| compound | symmetry | method | D(E_F) [per eV per atom] |
|---|---|---|---|
| MgNi6W | P4/mmm | r2SCAN meta-GGA | 0.17 |
| high-temperature cubic Ni3Sn | - | r2SCAN meta-GGA | 0.65 |
| AgBa6I5 | C2/m | r2SCAN+rVV10 | 0.52 |
| C3Ga3Nb4Ta2 | C2/c | r2SCAN meta-GGA | 0.41 |
| Co4Fe2GaSi | R-3m | r2SCAN meta-GGA | 0.16 |
| CaCu2In4 | Pnma | r2SCAN meta-GGA | 0.31 |
| AlC2TiW2 | P6_3/mmc | r2SCAN meta-GGA | 0.45 |
| Al3CaPd | P2_1/m | r2SCAN meta-GGA | 0.43 |
| AsNpTe | P2_1/m | r2SCAN+rVV10 | 0.26 |
| Y2MgRh4Si3 | P-4m2 | r2SCAN meta-GGA | 0.64 |
| La3MgN | Pm-3m | r2SCAN+rVV10 | 0.85 |
| InIrMgNi | F-43m | r2SCAN meta-GGA | 0.36 |
| Nb2NiSe5 | Cmcm | r2SCAN+rVV10 | 0.20 |
| Ag4AsSe3 | Cc | r2SCAN meta-GGA | 0.18 |
| GeNb3 | I-4 | r2SCAN meta-GGA | 0.64 |
| As2Si2TaTi | P4mm | r2SCAN meta-GGA | 0.29 |